DFT results

| compound | case | theory | result |
|---|---|---|---|
| isolated system of one neutral chromium atom and one neutral technetium atom | lowest electronic state found, positive if the Tc end is positive | scalar-relativistic r²SCAN | electric dipole moment at an internuclear distance of 1.2 Å -0.63 D; electric dipole moment at an internuclear distance of 1.3 Å -0.63 D; electric dipole moment at an internuclear distance of 1.4 Å -0.42 D; electric dipole moment at an internuclear distance of 1.5 Å -0.26 D; electric dipole moment at an internuclear distance of 1.6 Å -0.24 D; electric dipole moment at an internuclear distance of 1.8 Å -0.38 D |
| gaseous Rh(C2H5)CpI(CO) | - | ωB97X-D3(BJ) | μ_tot 5.28 D |
| gaseous Ir(C6H10)(C5H5) (C6H10 has SMILES C=C(C)C(=C)C) | from the crystal with space group P21/c, 4 formula units per primitive cell, hypothetical packing copied from the Co analogue | rev-vdW-DF2 | total dipole moment μ_tot 1.17 D; lowest harmonic frequency 26 1/cm; ⟨Ir–C⟩ 2.191 Å |
| gaseous [InCl2(OAc)]2 | - | PBE0-D3(BJ) | molecular dipole 1.88 D; E(HOMO) -9.01 eV; calculated HOMO–LUMO gap 6.87 eV; ZPE 285.0 kJ mol⁻¹; standard absolute molar entropy, 298 K 643 J/(mol K); strongest IR band position (harmonic) 1602 1/cm |